Simulation summary

HSE06 run on Ba5Ca (P4/mmm) finished: density of states N(E) averaged over approximately EF ± 0.4 eV = 1.202 states/eV per atom
SG4 run on Ga3Al5As3Sb5 (Cm), Ge substituting for As (site 1 of 3), 1 in 9 finished: computed highest occupied to lowest unoccupied eigenvalue gap = 0.000 eV
r²SCAN run on Ti4CuBi2 (#140), (101) face, thickness t = 10.9 Å finished: surface formation energy = 1.44 J/m2
LDA run on Pt3In (P63/mmc), (0001) surface, 6.9 Å film (remark: doubtful: it includes the strain energy of another functional's geometry) finished: surface formation energy = 1.74 J/m2